DFT results

BaCd2CuO4 (space group Amm2) was studied in MACE-MPA-0 (machine-learned potential), where its formation energy equals -1.28 eV atom⁻¹.
Within r²SCAN, Ge2BiGaTe5 (space group Cm) is found to have a formation energy of -0.10 eV atom⁻¹.
In2BiTe (space group R-3m) was studied in HSE, where its formation energy equals -0.15 eV atom⁻¹.
Within DFT-LDA, Pb4Ge2SeTe5 (space group P3m1) (remark: doubtful: it includes the strain energy of another functional's geometry) is found to have a formation energy of -0.27 eV atom⁻¹.
Within r²SCAN, Pt2CuAl4 (space group P4/mmm) is found to have a formation energy of -0.83 eV atom⁻¹.
Within PET-MAD-S 1.6 (machine-learned potential), LiZn2GaAl (space group I-4m2) is found to have a formation energy of -0.10 eV atom⁻¹.
Within HSE, TlPO4 (space group I-4) (remark: doubtful: it relaxed to a cell whose proportions differ from the given one's by over 8%) is found to have a formation energy of -1.67 eV atom⁻¹.
Ti4AlGe (space group I422) was studied in DFT-LDA (remark: doubtful: it includes the strain energy of another functional's geometry), where its formation energy equals -0.41 eV atom⁻¹.
Cu2InGaSe3S (space group Cm) was studied in DFT-LDA (remark: doubtful: it includes the strain energy of another functional's geometry), where its formation energy equals -0.44 eV atom⁻¹.
VIr (space group I4_1/amd) was studied in r2SCAN-L, where its formation energy equals -0.45 eV atom⁻¹.
TiCu2Ge (space group P4/mmm) was studied in GGA-PBEsol, where its formation energy equals -0.29 eV atom⁻¹.
Within PET-OMAD-S (machine-learned potential), InZn2Sn (space group Fm-3m) is found to have a formation energy of 0.14 eV atom⁻¹.
Within HSE, Mg2Ge4S3Se3 (space group Cm) is found to have a formation energy of -0.55 eV atom⁻¹.
TiPdGe (space group P-62m) was studied in optB88-vdW, where its formation energy equals -0.63 eV atom⁻¹.
Ga3Al2NSb4 (space group R3m) was studied in GGA-PBEsol, where its formation energy equals 0.10 eV atom⁻¹.
TaNbRu4Pt2 (space group I4/mmm) was studied in optPBE-vdW, where its formation energy equals -0.43 eV atom⁻¹.
Within r²SCAN, GaAl2N2Sb (space group P2_1) is found to have a formation energy of -0.61 eV atom⁻¹.
NaCaSb (space group F-43m) was studied in mBEEF, where its formation energy equals -0.86 eV atom⁻¹.
Within GGA-PBEsol, In2AlGaP2Sb2 (space group Cm) is found to have a formation energy of -0.18 eV atom⁻¹.
TaZr2S5Se (space group P3m1) was studied in HSE06+D3(BJ), where its formation energy equals -1.44 eV atom⁻¹.
Within PET-OMat-S (machine-learned potential), LaZn2HgSi (space group I4mm) is found to have a formation energy of -0.41 eV atom⁻¹.
Within GGA-PBEsol, AgCuCdSiTe4 (space group I-4) is found to have a formation energy of -0.13 eV atom⁻¹.
In the lab, NaHSe (phase not stated) shows a formation enthalpy of -27.8 kcal/mol (298 K). Within GGA-PBEsol, NaHSe (space group R3m) is found to have a formation energy of -0.58 eV atom⁻¹.
Rh6ZnAgGa4 (space group I4/mmm) was studied in HSE, where its formation energy equals -0.73 eV atom⁻¹.